{"compound": "the gas-phase protolysis Nb(OH)Cl4 + H2O → Nb(OH)2Cl3 + HCl", "method": "ωB97X-D3(BJ)", "Nb–O internuclear separation for the new bond in the first-listed product [Å]": 1.87, "MBO(Nb–O) for the new bond in the first product": 1.14, "q_Nb (Hirshfeld, product 1) [e]": 0.85, "H-Cl distance (new bond, second product) [Å]": 1.28, "MBO of the newly formed H–Cl bond in product 2": 0.99}
{"compound": "product complex (PC) for Nb(CH3O)5 + HI → Nb(CH3O)4I + CH3OH (protolysis, gas phase)", "system": "singlet spin state", "method": "ωB97X-D3(BJ)", "scissile Nb–O bond distance [Å]": 2.36, "Nb–O Mayer BO (bond cleaved in the reaction)": 0.29, "scissile H–I bond distance [Å]": 2.66, "H–I Mayer BO (bond cleaved in the reaction)": 0.06, "separation of the niobium and iodine atoms between which the reaction forms a bond [Å]": 2.85, "Nb-I MBO (bond formed on reaction)": 0.83}